Simulation summary

Compound & Space group & Theory & Result \\
\hline
HfTi₅Pt₆ & Cmmm & r2SCAN & mean Bader effective charge Q_B of Hf 1.68 e; mean Bader effective charge Q_B of Ti 1.38 e; mean Bader effective charge Q_B of Pt -1.43 e \\
SrAgScSe₂S & Cmcm & r2SCAN & mean Bader effective charge Q_B of Ag 0.19 e; mean Bader effective charge Q_B of Sr 1.54 e; mean Bader effective charge Q_B of Sc 1.83 e; mean Bader effective charge Q_B of Se -1.18 e; mean Bader effective charge Q_B of S -1.20 e \\
BaAg & Pnma & r2SCAN & mean Bader effective charge Q_B of Ba 1.09 e; mean Bader effective charge Q_B of Ag -1.09 e \\
Gd₇RuI₁₂ & R3̄ & r2SCAN+rVV10 & mean Bader effective charge Q_B of Gd 1.57 e; mean Bader effective charge Q_B of Ru -2.60 e; mean Bader effective charge Q_B of I -0.70 e \\
C₄H₆PtS₆ & P2₁/c & r2SCAN+rVV10 & mean Bader effective charge Q_B of Pt 0.27 e; mean Bader effective charge Q_B of C -0.29 e; mean Bader effective charge Q_B of H 0.06 e; mean Bader effective charge Q_B of S 0.09 e \\
Sr2ScWO6 & P21/c & r2SCAN+U & mean Bader effective charge Q_B of Sr 1.63 e; mean Bader effective charge Q_B of Sc 2.09 e; mean Bader effective charge Q_B of W 2.86 e; mean Bader effective charge Q_B of O -1.37 e \\
C₄H₁₂O₁₀Sr & P1̄ & r2SCAN+rVV10 & mean Bader effective charge Q_B of Sr 1.71 e; mean Bader effective charge Q_B of H 0.54 e; mean Bader effective charge Q_B of C 1.13 e; mean Bader effective charge Q_B of O -1.27 e \\
Ba₂Zn₃AlSn₄ & P4̄m2 & r2SCAN & mean Bader effective charge Q_B of Ba 1.26 e; mean Bader effective charge Q_B of Zn -0.10 e; mean Bader effective charge Q_B of Al 0.83 e; mean Bader effective charge Q_B of Sn -0.76 e \\
LaYAg₂As₄ & P4mm & r2SCAN & mean Bader effective charge Q_B of La 1.60 e; mean Bader effective charge Q_B of Y 1.79 e; mean Bader effective charge Q_B of Ag 0.02 e; mean Bader effective charge Q_B of As -0.86 e \\
RbSrRu2O8 & C2/m & r2SCAN & mean Bader effective charge Q_B of Rb 0.91 e; mean Bader effective charge Q_B of Sr 1.70 e; mean Bader effective charge Q_B of Ru 2.19 e; mean Bader effective charge Q_B of O -0.87 e \\
Ba₂NdMoO₆ & C2/m & r2SCAN+U & mean Bader effective charge Q_B of Ba 1.58 e; mean Bader effective charge Q_B of Nd 2.15 e; mean Bader effective charge Q_B of Mo 2.67 e; mean Bader effective charge Q_B of O -1.33 e \\
UBr₂Cl & Cmcm & r2SCAN+rVV10 & mean Bader effective charge Q_B of U 2.03 e; mean Bader effective charge Q_B of Br -0.66 e; mean Bader effective charge Q_B of Cl -0.70 e \\
Ti₃MoPd₂ & Cmmm & r2SCAN & mean Bader effective charge Q_B of Ti 1.32 e; mean Bader effective charge Q_B of Mo -1.08 e; mean Bader effective charge Q_B of Pd -1.43 e \\
Nb₃Te & Pm3̄n & r2SCAN & mean Bader effective charge Q_B of Nb 0.39 e; mean Bader effective charge Q_B of Te -1.17 e \\
C₂₆H₄₂N₄ & P1̄ & r2SCAN+rVV10 & mean Bader effective charge Q_B of C 0.10 e; mean Bader effective charge Q_B of H 0.01 e; mean Bader effective charge Q_B of N -0.75 e \\
K2CrU2Se6 & C2/m & r2SCAN+rVV10 & mean Bader effective charge Q_B of K 0.81 e; mean Bader effective charge Q_B of Cr 1.27 e; mean Bader effective charge Q_B of U 1.92 e; mean Bader effective charge Q_B of Se -1.12 e \\
Ag₂Al₂TeS₃ & C2 & r2SCAN & mean Bader effective charge Q_B of Ag 0.39 e; mean Bader effective charge Q_B of Al 2.28 e; mean Bader effective charge Q_B of Te -1.12 e; mean Bader effective charge Q_B of S -1.40 e \\
Ba2MgGa3Al4 & P-4m2 & r2SCAN & mean Bader effective charge Q_B of Ba 1.15 e; mean Bader effective charge Q_B of Mg 1.38 e; mean Bader effective charge Q_B of Ga -1.41 e; mean Bader effective charge Q_B of Al 0.14 e \\
Ag₃In & Pmm2 & r2SCAN & mean Bader effective charge Q_B of Ag -0.12 e; mean Bader effective charge Q_B of In 0.37 e \\
VPt₈ & I4/mmm & r2SCAN & mean Bader effective charge Q_B of V 1.50 e; mean Bader effective charge Q_B of Pt -0.19 e \\
MgIrPtGa & F4̄3m & r2SCAN & mean Bader effective charge Q_B of Mg 1.64 e; mean Bader effective charge Q_B of Ir -1.22 e; mean Bader effective charge Q_B of Pt -1.20 e; mean Bader effective charge Q_B of Ga 0.79 e \\
RbLa₂AgTe₄ & Cmcm & r2SCAN+rVV10 & mean Bader effective charge Q_B of Rb 0.80 e; mean Bader effective charge Q_B of Ag 0.04 e; mean Bader effective charge Q_B of La 1.75 e; mean Bader effective charge Q_B of Te -1.08 e \\
Ru₃Be₁₇ & Im3̄ & r2SCAN & mean Bader effective charge Q_B of Ru -6.32 e \\
Na3Ag3HgF8 & R-3m & r2SCAN & mean Bader effective charge Q_B of Na 0.90 e; mean Bader effective charge Q_B of Ag 0.75 e; mean Bader effective charge Q_B of Hg 1.23 e; mean Bader effective charge Q_B of F -0.77 e \\
Co₂TaTe₆ & C2/m & r2SCAN+rVV10 & mean Bader effective charge Q_B of Co 0.13 e; mean Bader effective charge Q_B of Ta 1.36 e; mean Bader effective charge Q_B of Te -0.27 e \\
Ba₂Ag₂SeSF₂ & P4mm & r2SCAN & mean Bader effective charge Q_B of Ag 0.28 e; mean Bader effective charge Q_B of Ba 1.60 e; mean Bader effective charge Q_B of Se -0.98 e; mean Bader effective charge Q_B of S -1.06 e; mean Bader effective charge Q_B of F -0.85 e \\
TiAl₂Ge & I4/mmm & r2SCAN & mean Bader effective charge Q_B of Ti 1.04 e; mean Bader effective charge Q_B of Al 0.13 e; mean Bader effective charge Q_B of Ge -1.30 e \\
La2Ru12P7 & P-6 & r2SCAN & mean Bader effective charge Q_B of La 1.52 e; mean Bader effective charge Q_B of Ru -0.05 e; mean Bader effective charge Q_B of P -0.35 e \\
TiP₂ & P4/nmm & r2SCAN & mean Bader effective charge Q_B of Ti 1.51 e; mean Bader effective charge Q_B of P -0.76 e \\
Sr₆Mg₅In & Cmmm & r2SCAN & mean Bader effective charge Q_B of Sr 1.17 e; mean Bader effective charge Q_B of Mg -1.02 e; mean Bader effective charge Q_B of In -1.91 e \\
cubic NiP₂ & - & r2SCAN & mean Bader effective charge Q_B of Ni 0.18 e; mean Bader effective charge Q_B of P -0.09 e \\
Mn₂IrPt₉ & P4/mmm & r2SCAN & mean Bader effective charge Q_B of Mn 1.12 e; mean Bader effective charge Q_B of Ir 0.17 e; mean Bader effective charge Q_B of Pt -0.27 e \\